Calculated properties

1. InGaZnO4 in the amorphous state, O atom (bonded to 1 Ga and 3 Zn; 3.65 Å from the defect) at interstitial H (charge +1; as a hydroxyl; nearest metals In at 2.5 Å, In at 2.7 Å, In at 2.7 Å, Ga at 2.7 Å and Ga at 2.8 Å): LAK on r²SCAN geometries (remark: such values missed their lab check; a learned potential made the glass; the sign means little, as η is near 1) ¹⁷O quadrupole coupling constant (C_Q) -3.43 MHz